Q: What does r2SCAN+rVV10 give for Fm-3m TaC(100) on P63/mmc La(0001)?
A: The work per unit area to separate the interface into two free surfaces is 2.57 J m⁻², the shortest nearest-neighbor distance across the interface is 2.59 angstrom and the ΔΦ (TaC relative to La) is 0.32 eV.

Q: What does r2SCAN+rVV10 give for monoclinic B4C(010)/cubic CeO2(111)?
A: The work per unit area to separate the interface into two free surfaces is 2.75 J m⁻², the shortest nearest-neighbor distance across the interface is 1.40 angstrom and the interfacial dipole shift is 0.40 eV.

Task: estimate the r²SCAN result for Mg3Al on amorphous HfO2 (remark: a learned potential made the glass; this method failed a lab check: effective work function on HfO₂).
Answer: effective work function (EWF) 3.313 eV

Q: What does r2SCAN+rVV10 give for L12 TmIn3(110)/cubic Cu3Au(110)?
A: The work per unit area to separate the interface into two free surfaces is 2.50 J m⁻², the shortest nearest-neighbor distance across the interface is 2.59 angstrom and the ΔΦ (TmIn3 relative to Cu3Au) is -1.16 eV.

Q: What does r2SCAN+rVV10 with HSE06 band edges give for monoclinic ZrTe3(001)/tetragonal Ba2CaWO6(110) (remark: this method failed a lab check: a barrier's change between two metals on one substrate)?
A: The φBn is 2.08 eV and the φBp is 2.16 eV.

Task: estimate the r²SCAN result for the ZrCo2/ZnO(000-1) contact.
Answer: energy per unit interface area -2.95 J m⁻²

Task: estimate the r2SCAN with HSE06 band edges result for the TiGa3/AlGaN2(10-10) contact (remark: this method failed its lab check).
Answer: φBn 1.29 eV and φBp 2.89 eV

Task: estimate the r2SCAN+rVV10 result for Rh(111) bonded to β-NaFeO2-structured LiGaO2(010) (remark: this method failed a lab check: a work of adhesion's change between two substrates).
Answer: reversible work per unit area to separate the interface into two free surfaces 1.59 J m⁻², Wad (capped at 2γ_metal) 1.59 J m⁻² and Young–Dupré contact angle 114 °

Task: estimate the r2SCAN with HSE06 band edges result for Ti5Sn3 on 3C-SiC(110) (remark: this method failed its lab check).
Answer: φBn -0.27 eV and φBp 2.49 eV

Task: estimate the r2SCAN+rVV10 result for orthorhombic BaSiN2(010)/orthorhombic AlGaN2(100) [wurtzite (11-20)].
Answer: work per unit area to separate the interface into two free surfaces 0.62 J m⁻², shortest nearest-neighbor distance across the interface 2.24 angstrom and interfacial dipole shift -2.90 eV

Task: estimate the r2SCAN+rVV10 result for tetragonal AlInP2(100) [zincblende (110)]/orthorhombic Ba2ZnAs2(010).
Answer: work per unit area to separate the interface into two free surfaces 0.66 J m⁻², shortest nearest-neighbor distance across the interface 2.87 angstrom and interfacial dipole shift 2.17 eV

Task: estimate the r2SCAN+rVV10 with HSE06 band edges result for the rhombohedral Fe2O3(0001)/corundum-type Cr2O3(0001) heterointerface.
Answer: valence band discontinuity ΔEv (positive if higher in Fe2O3) -0.36 eV and conduction band discontinuity ΔEc (positive if higher in Fe2O3) -1.46 eV

Task: estimate the r2SCAN+rVV10 result for Fd-3m YPt2(110) on F-43m BP(110) (remark: this method failed a lab check: work of separation).
Answer: work per unit area to separate the interface into two free surfaces 2.53 J m⁻²

Task: estimate the r2SCAN+rVV10 with HSE06 band edges result for the cubic Si(110)/orthorhombic InGaN2(100) [wurtzite (11-20)] heterointerface.
Answer: valence band discontinuity ΔEv (positive if higher in Si) 0.94 eV and conduction band discontinuity ΔEc (positive if higher in Si) 0.46 eV

Q: What does r2SCAN+rVV10 with HSE06 band edges give for Fm-3m Au(100) on I-43m Ca4Al6O13(100) (remark: this method failed a lab check: a barrier's change between two metals on one substrate)?
A: The φBn is 2.69 eV and the φBp is 2.91 eV.

Q: What does r²SCAN give for Mo3Re/amorphous HfO2 (remark: a learned potential made the glass)?
A: The work function of the separated electrode is 3.992 eV and the work of adhesion Wad for rigid separation is 2.751 J m⁻².

Task: estimate the r2SCAN+rVV10 result for monoclinic HfZrO4(001) [ferroelectric hafnia (100)]/rhombohedral CdCN2(01-12).
Answer: work per unit area to separate the interface into two free surfaces 1.00 J m⁻², shortest nearest-neighbor distance across the interface 2.16 angstrom and interfacial dipole shift 0.92 eV

Q: What does r2SCAN+rVV10 give for Fdd2 Sr3As4(010) on Pnma MoO3(100)?
A: The work per unit area to separate the interface into two free surfaces is 1.00 J m⁻², the shortest nearest-neighbor distance across the interface is 2.42 angstrom and the interfacial dipole shift is -3.06 eV.

Task: estimate the r2SCAN+rVV10 result for tetragonal MgSiAs2(001)/rhombohedral NaScO2(10-11).
Answer: work per unit area to separate the interface into two free surfaces 0.93 J m⁻², shortest nearest-neighbor distance across the interface 1.98 angstrom and interfacial dipole shift 2.15 eV

Task: estimate the r2SCAN+rVV10 result for Al(111) bonded to tungsten carbide-structured MoC(10−11).
Answer: metal–substrate distance 1.97 angstrom

Q: What does a dielectric-dependent hybrid + SOC give for the LaScO3/PbHf0.25Sn0.75O3 interface, strained to PrScO3 (001) (remark: this method failed a lab check: barrier for electrons)?
A: The conduction band discontinuity ΔEc (positive if higher in PbHf0.25Sn0.75O3) is -2.300 eV.

Q: What does r2SCAN with HSE06 band edges give for the ZrRh3/AlAs(001) contact (remark: this method failed its lab check)?
A: The φBn is 0.67 eV and the φBp is 1.33 eV.

Task: estimate the r2SCAN+rVV10 result for Cmcm LaRh(010) on R-3 Ba2BiSbO6(11-20) (remark: this method failed a lab check: work of separation).
Answer: work per unit area to separate the interface into two free surfaces 1.87 J m⁻²

Q: What does HSE06 + SOC give for the Ge/ZnMgSe (Zn fraction 0.75) interface, strained to Ge (110) (remark: this method failed a lab check: barrier for electrons)?
A: The conduction band discontinuity ΔEc (positive if higher in Zn0.75Mg0.25Se) is 0.119 eV.

Task: estimate the r2SCAN with hybrid band edges result for amorphous P0.5Sc0.5O1.22N0.52 on 4H-SiC (remark: a learned potential made the glass).
Answer: VBO (hole barrier) 1.007 eV

Q: What does r²SCAN give for the Bi/Ge(110) contact?
A: The energy per unit interface area is 0.53 J m⁻².

Task: estimate the a dielectric-dependent hybrid + SOC result for PbSnO3/BiScO3 on PbSnO3(001) (remark: this method failed a lab check: barrier for electrons).
Answer: conduction band discontinuity ΔEc (positive if higher in BiScO3) 0.560 eV

Task: estimate the r2SCAN+rVV10 result for tetragonal TlSe(211)/rhombohedral CuRhO2(01-12).
Answer: work per unit area to separate the interface into two free surfaces 1.40 J m⁻², shortest nearest-neighbor distance across the interface 2.39 angstrom and interfacial dipole shift -0.47 eV

Task: estimate the r2SCAN+rVV10 result for cubic Ir(110)/skutterudite CoSb3(110) (remark: this method failed a lab check: work of separation).
Answer: work per unit area to separate the interface into two free surfaces 3.91 J m⁻²

Q: What does r2SCAN with HSE06 band edges give for the TaV2/4H-SiC(000-1) contact (remark: this method failed its lab check)?
A: The φBn is 0.76 eV and the φBp is 2.37 eV.

Task: estimate the r2SCAN with HSE06 band edges result for the ZrSi2/Si(001) contact, with segregated Se (remark: this method failed its lab check).
Answer: φBn 0.31 eV and φBp 0.80 eV

Task: estimate the dielectric-dependent PBE0 result for amorphous La1O0.91N0.39 on InSb (remark: a learned potential made the glass; this method failed its lab check).
Answer: calculated Eg of the dielectric 2.800 eV